Simulation summary

| compound | symmetry | system | functional | electron band mass [mₑ] |
|---|---|---|---|---|
| ordered Ga$_{0.5}$Al$_{0.5}$P$_{0.5}$As$_{0.5}$ | No. 25 | - | PBEsol | 0.31 |
| Zn$_2$MgO$_3$ | No. 156 | under an applied pressure of 4 GPa | r²SCAN | 0.25 |
| ordered PbS$_{0.5}$Te$_{0.5}$ | No. 25 | (100) plane strained biaxially by +3%, remaining dimensions unchanged | PBEsol | 0.21 |
| SnSi$_2$Ge$_3$ | No. 20 | - | PBEsol | 0.27 |